Calculated properties

r2SCAN molecular dynamics run on gallium(III) nitride (GaN) (space group P6_3mc), primary N recoil, wurtzite lattice, 4 Ga nearest neighbours, simulation cell of 192 atoms at 0 K, initial velocity at roughly 3° to [11-20] and 38° to the direction towards a bonded neighbour, along a line passing 0.2 Å from the N atom 3.2 Å in front finished: peak kinetic energy of any non-PKA atom (11.9 eV recoil) = 1.1 eV, peak kinetic energy of any non-PKA atom (15.7 eV recoil) = 1.3 eV, peak kinetic energy of any non-PKA atom (17.2 eV recoil) = 1.4 eV
optB86b-vdW run on 6-layer stack of BN in Ab Bc Ca Bc Ca Ab stacking, site letters run upward through the stack, cations lowercase and anions uppercase (remark: not checked against measurements) finished: valence band maximum with respect to the top-surface vacuum level = -5.577 eV, conduction band edge E_c relative to the vacuum level on the upper side = -1.532 eV
RPBE//r2SCAN+rVV10 run on α-cristobalite SiO2(101) slab terminated by 4.9 single Si–OH groups per nm² of surface, etch step (*NH)SiF2(CH3) + HF(g) + NH3(g) → *NH2 + NH3(g) + SiF3(CH3)(g) (HF breaking the last Si-N back bond, with NH3 as the proton's relay), 1.63 nm² supercell (remark: r2SCAN+rVV10 missed its lab check on barriers; a better way to the gas may need less; a lower path may exist; a proton is already shared or passed in the adsorbed state) finished: ΔE_overall (maximum of later-state minus earlier-state energy, incl. desorption) = 0.53 eV
optB88-vdW//rev-vdW-DF2 run on the reaction Ir(EtCp)(chd)* + O* → Ir(cyclo[CH2CHCHCHCHCH])(EtCp)* + OH* on Ir(100), chd: 1,3-cyclohexadiene (remark: this method puts whole depositions too far uphill; an adsorbed state has a lower form, perhaps behind a barrier; an adsorbate's ring lies on the surface, and has nearly left its metal) finished: ΔE of reaction with adsorbates at infinite separation = -3.75 eV
HSE06 on r2SCAN geometries run on amorphous In-Ga-Zn oxide (In:Ga:Zn = 5:1:6), O atom (bonded to 1 In, 1 Ga and 1 Zn; 2.98 Å from the defect) at an O vacancy with one H 2.7 Å away (charge -1; as H on metal; the missing O was bonded to 2 In and 2 Zn; the metals nearest to the vacant site are In at 1.7 Å, Zn at 1.9 Å, In at 2.0 Å, Zn at 2.7 Å and Ga at 3.6 Å) (remark: such values missed their lab check; a learned potential made the glass; it may ionize in a larger cell; metals trap two of the electrons, and in HSE06 such forms are almost never as stable as charge +1) finished: ¹⁷O NMR quadrupolar coupling parameter C_Q = 4.53 MHz
RPBE on rescaled r2SCAN geometries run on niobium diboride (NbB2) (space group P6/mmm), oxygen trapped by the niobium vacancy, O coordinated by 2 B, vacancy formation energy included, O referenced to O2 gas and removed Nb to elemental Nb (remark: not checked against measurements; the real crystal is probably full of vacancies, unlike this ideal one) finished: solution energy without ZPE correction = 2.15 eV, heat of solution with the ZPE correction calculated in r2SCAN = 2.22 eV
DD-PBE0 on HSE06 geometries run on monoclinic ZrO2 (space group P21/c), Ga on Zr's site next to La on Zr's site, charge -1, spin 1/2, about C1 symmetry, nucleus: O with 1 O at 2.12 Å and 3 Zr at 2.14 to 2.18 Å, with the most spin (remark: this charge is never the stable one) finished: a_iso(¹⁷O) = -68.0 MHz, ¹⁷O anisotropic HFCC A_aniso (A∥ = A_iso + 2A_aniso) = -81.3 MHz, electric quadrupole interaction constant eQV_zz/h of O-17 = -7.05 MHz, net spin within the atom's Voronoi cell = 0.497 electrons
PBEsol ΔSCF on r2SCAN+rVV10 geometries run on Si0.5Ge0.5(100), with OH on each dimer's Si and H on its Ge, on alternate sides of the row, Si atom (in SiH3; bonded to 3 H, and to O of the surface) of the adsorbed product of the step O-H* + SiH3(NiPr2) → O-SiH3* + HNiPr2, coverage 0.82 per nm² (remark: not checked against measurements; one random arrangement of the alloy; the product may have lower forms) finished: Si 2p3/2 BE shift from the gas-phase SiH3(NiPr2) value for Si with bonds to 3 H and N = -0.54 eV
r2SCAN run on InAl3As4 (space group P-43m), Cu on In's site, an ordered alloy (remark: the spin is unsure) finished: no. of unpaired e⁻ (charge -1) = 1, no. of unpaired e⁻ (charge -2) = 0.0
PBEsol run on Si(100)-(2×1), with one OH and one H on each dimer, and every OH on the same side of the row, band of the skeletal bend at Mo bonded to four O (mixed with the motion of the slab's own bonds; one mode per cell) at the reacting site after the step O-H* + O-MoO2Cl* → (O)2MoO2* + HCl (earlier: MoO2Cl2 binds at O-H and loses Cl as HCl), 1.2 nm² cell (remark: not checked against measurements; the product may have lower forms; less sure, as it couples to atoms that were held; rough, from few k-points) finished: per-cell infrared absorption intensity summed over x and y in the surface plane = 1.7 km/mol
RPBE on r2SCAN geometries run on hafnium (Hf) (space group P6_3/mmc), interstitial chromium diffusion finished: local magnetic moment on Cr in the most stable configuration = 0 μB
HISS run on complex of one oxygen vacancy and 2 fluorine atoms near the interface of orthorhombic-phase Hf0.5Zr0.5O2(100) on amorphous Al2O3, z = 0.7 Å into amorphous Al2O3, with z = 0 at interface 1 (remark: one site in one model; involves a charge at which the stack's own anions bond to each other; the same calculation in HSE06 missed its lab check) finished: CTL (+2/0) relative to the o-Hf0.5Zr0.5O2 VBM = 2.00 eV
r2SCAN run on regular lanthanum-oxygen bond near the interface of amorphous La2O3 on amorphous SiO2, 0.1 Å into the amorphous SiO2 from interface 1, total charge 0, reaction: La-O + H2O → La-OH + H-O (remark: one path at one site in one model; the bonds that change differ from those named; an end point may not be fully relaxed; not checked against measurements) finished: forward energy barrier = 2.72 eV, energy of the transition state relative to the final state = 0.16 eV, energy difference between final and initial states, E_f − E_i = 2.56 eV
r2SCAN run on ruthenium monosilicide (RuSi) (space group Pm-3m), one-dimensional strain normal to (111), laterally clamped (remark: past the first instability in r2SCAN) finished: stored elastic energy at 27% elongation = 517.6 meV/atom, stored elastic energy at 30% elongation = 594.9 meV/atom, stored elastic energy at 33% elongation = 672.2 meV/atom, stored elastic energy at 36% elongation = 749.7 meV/atom, stored elastic energy at 39% elongation = 827.2 meV/atom, stored elastic energy at 42% elongation = 904.7 meV/atom
HSE06 on r2SCAN+rVV10 geometries run on wurtzite GaN with Mg on 8.33% of the cation sites and Hf on 8.33% of the cation sites, (0001) film at +2% biaxial strain, one quasi-random Ga40Mg4Hf4N48 cell, uniform polarization reversal through the layered hexagonal structure finished: calculated band gap E_g (at the transition state) = 2.68 eV
HISS run on interstitial H near the interface of amorphous Al2O3 on β-Ga2O3(-201), 0.2 Å into the β-Ga2O3 from interface 1, bonded to 1 O at charge +1, bonded to 3 Al at charge -1 (remark: one site in one model; a metastable level in HSE06; the same calculation in HSE06 missed its lab check) finished: charge transition level (CTL) 0/-1 with the β-Ga2O3 VBM set to zero = 3.38 eV
r2SCAN on HSE06 geometries run on α-aluminum oxide, carbon–gallium defect pair (CO–GaAl), charge -1, spin 1/2, about C1 symmetry, nucleus: Al with 5 O at 1.87 to 2.08 Å and 1 C at 1.97 Å, 1.97 Å from the atom with the most spin (remark: the isotropic part lacks core polarization) finished: isotropic ²⁷Al HFCC = 74.7 MHz, b(²⁷Al) = (A_∥ − A_iso)/2 = 7.82 MHz
HSE06 run on zinc(II) oxide (ZnO), oxygen-site phosphorus (PO), spin magnetic moments of 0 and 1 μB in charge states +5 and +4, respectively, metastable in charge state +5 (remark: it has rearranged away from the named sites; the same atoms are lower as another defect; one charge is never the lowest (negative U); an unsure charge correction; from an extrapolated curve; such barriers missed their lab check, and real ones can be far lower) finished: classical electron-capture energy barrier from the crossing of the configuration-coordinate curves, initial charge +5 = 0.03 eV, Marcus electron-capture barrier, q = +5 = 0.01 eV, Marcus hole-capture barrier, q = +4 = 0.00 eV
r2SCAN run on O transport along the Σ5 (001) twist grain boundary in fcc Cu (remark: this method missed its lab check) finished: Q along [310] (formation + migration) = 0.25 eV, Q along [-130] (formation + migration) = 0.24 eV, activation energy difference relative to bulk diffusion, along the easiest direction = -0.35 eV, activation energy of the triple product sδD_gb minus that of bulk diffusion (easiest direction) = -1.20 eV
r2SCAN+rVV10 run on NiCl2(10-14) with an extra NiCl2 formula unit, reaction Ni* + 2 Cl* + THF(g) → NiCl2(THF)(g) at the added Ni atom (originally bonded to 4 Cl), surface unit cell of 1.44 nm² (remark: not checked against measurements) finished: overall reaction energy, normalised to the number of atoms removed = 0.41 eV
HISS run on V_C near the interface of SiO2 on polar 4H-SiC surfaces (interface model 3), 1.2 Å into the 4H-SiC from interface 1, the Si face, (0001), of 4H-SiC against SiO2, at a site bonded to 4 Si, Fermi level at the VBM of 4H-SiC, against graphite (remark: one site in one model; not converged with the cell's size; not checked against measurements) finished: defect formation energy E_f for q = -2 = 11.21 eV
r2SCAN run on a-InGaO (In:Ga = 3:1), In atom (bonded to 6 O at 2.10 to 2.46 Å), undefected host, quenched structure no. 5 (remark: such values missed their lab check, which had only other elements; a learned potential made the glass; the sign means little, as η is near 1) finished: ¹¹⁵In nuclear quadrupole coupling constant (C_Q) = 198 MHz, EFG asymmetry parameter η = 0.95
LAK with a full core hole on r2SCAN geometries run on InGaZnO4 quenched into the amorphous state at 270 K ps⁻¹, hydroxyl's O at interstitial H (charge +1) (remark: such values missed their lab check; a learned potential made the glass; some sites include a lasting rearrangement of the glass) finished: O K-edge onset for O bonded to 1 In + 1 Ga + 1 Zn (σ = 0.25 Mb, 1 eV broadening, calibrated to expt. ZnO peak, avg. of 6 sites) = 533.81 eV, photon energy at which the O K-edge cross-section first reaches 0.25 Mb, averaged over the 6 sites bonded to 1 In and 2 Zn (1 eV broadening, calibrated to the measured ZnO peak) = 533.38 eV, centre of gravity of the oxygen K-edge absorption spectrum over 528–548 eV, with 1 eV broadening and calibration to the measured peak of ZnO, averaged across 36 sites = 539.38 eV, lowest of 36 site-resolved oxygen K-edge absorption centroids (taken from 528 to 548 eV, spectra broadened by 1 eV and calibrated to the experimental ZnO peak) = 538.79 eV, max E_centroid across 36 sites for O K-edge XAS (528–548 eV, 1 eV broadening, calibrated on the measured ZnO peak) = 540.02 eV, O K-edge NEXAFS centroid variability between sites (1 SD, n = 36) = 0.30 eV
DLPNO-CCSD(T)/CBS//B3LYP-D4 plus ωB97M-V/SMD solvation run on Si–H bond-breaking reaction of the model silicon cluster Si(SiH3)3-H with OH⁻ in water, associative path, 1 extra explicit water, 1 M etchant (remark: this method missed its lab check; the change with temperature is unreliable; with so few waters the barrier may be far off) finished: common logarithm of the transition-state theory (TST) rate per bond per second in 1 molar etchant at 80 °C = 2.9